Calculated properties

InGaZnO4 (P2/m), (Al_Ga–Mg_Zn) defect complex, Ga and Zn ordered in rows, charge 0, atom: Al with 5 O at 1.80 to 2.08 Å, part of the defect
functional: PBEsol ΔSCF on r²SCAN geometries
remark: such values missed their lab check, which had only other elements
Al 2p XPS chemical shift vs. Al on the Ga site (q = 0): -0.01 eV

wurtzite AlN containing 8.33 at.% lutetium relative to total cations, (0001) layer under equibiaxial strain of +1%, one Al44Lu4N48 special quasi-random cell, domain-wall-free polarity inversion through the h-BN-like layered structure
functional: LDA
remark: the same calculation in r2SCAN+rVV10 missed its lab check; real films switch at far lower fields
intrinsic coercive field from max. dE/dP along the path, forward switching: 29.2 MV/cm
intrinsic coercive field from the maximum slope of the switching path, backward: 29.2 MV/cm

gaseous MoMe2⁻, sextet, anion of: dimethylmolybdenum
functional: ωB97X-D3(BJ)
remark: a ground state's spin is unsure
Mo Hirshfeld charge: 0.05 e
charge per CH3 ligand (Hirshfeld): -0.52 e
Hirshfeld ρ_s(Mo): 4.69
Hirshfeld spin population per CH3 ligand: 0.15

adsorbate-free Ru(0001), F atom (bonded to Si, and to Ru of the surface) of intact adsorbed SiMe3F, 0.99 nm⁻² coverage
functional: r²SCAN on r²SCAN+rVV10 geometries
remark: at best metastable, as a reacted form is lower
Q_Bader of F (ground state): -0.87 e
Bader charge on core-ionised F, counting the hole's positive charge: -0.11 e
increase in the adsorbate's Bader electron population with the core hole (an overestimate of the charge transfer): 0.23

Cl-precovered Rh(111) (6.0 × 10¹⁴ Cl cm⁻²): O2* → 2 O*, supercell area of 1.01 nm²
functional: harmonic transition-state theory on r²SCAN+rVV10//rev-vdW-DF2
remark: the same calculation in rev-vdW-DF2 missed its lab check on clean surfaces' barriers; any barrier to entering the layer is left out; the slab's lower magnetic state isn't used
log10 of the reactive sticking probability at 300 °C, assuming no blocking by the layer: 0.0

the gas-phase reaction RhI → Rh + I
functional: a collision-limit estimate on ωB97M-V//PBE0-D3(BJ)
remark: not checked against measurements; unsure, as CCSD(T) disagrees; spin-orbit coupling is treated only roughly; spin-contaminated; a ground state's spin is unsure
upper-bound log10 k(p→∞) at 200 °C, with k in s⁻¹: -14.1
upper-bound log10 k(p→∞) at 300 °C, with k in s⁻¹: -9.2
upper-bound log10 k(p→∞) at 400 °C, with k in s⁻¹: -5.7

amorphous InZnO_x (In/Zn = 1/3), O atom (bonded to 1 In and 3 Zn; 3.81 Å from the defect) at interstitial H (charge +1; as a hydroxyl; nearest metals Zn at 2.5 Å, Zn at 2.5 Å, Zn at 2.6 Å, Zn at 2.6 Å and Zn at 2.6 Å)
functional: LAK on r²SCAN geometries
remark: such values missed their lab check; a learned potential made the glass; includes a lasting rearrangement of the glass
C_Q (e²qQ/h) of ¹⁷O: -2.92 MHz

originally adsorbate-free Si(100) with buckled dimer rows in p(2×2) order, with 8.5 F nm⁻² added by adsorption, removal of one surface atom as SiF4(g), 1.18 nm² supercell
functional: rev-vdW-DF2//r²SCAN+rVV10
remark: not checked against measurements; a rebuilt layer, which a real surface needn't reach; an upper bound
lowest removal energy found among the sites, with any ligands supplied by the surface: 3.15 eV